With r²SCAN+rVV10, we obtain for the etch step (*Si)2(*SiH)Si• + HCl(g) → (*Si)2(*SiH)SiCl + H(g) (the dangling bond taking Cl from HCl) on (100) silicon with a 2×1 dimer reconstruction and every dimer atom singly H-terminated (periodic slab with a lateral area of 1.18 nm²) a ΔE_ZPE, adsorbed reactant to TS of -0.13 eV, a ZPE correction to ETS (referenced to the separated reactants) of -0.12 eV, a vibrational zero-point correction to ΔE_ads of the unreacted molecule of 0.01 eV and a ΔZPE of reaction (isolated reactants to isolated products) of -0.14 eV.